Task: estimate the PBEsol result for the (11$\bar{2}$0) face of AlN$_3$ScY (space group P3m1) (8.0 Å film).
Answer: mean NN distance 2.060 Å, film thickness t from the outermost nuclear positions 6.870 Å and min. internuclear distance 1.869 Å

Task: estimate the PBE result for the (100) surface of Sc2GaAl3N6 (space group C2/m) (9.1 Å film).
Answer: mean NN distance 1.975 Å, film thickness t from the outermost nuclear positions 7.627 Å and min. internuclear distance 1.897 Å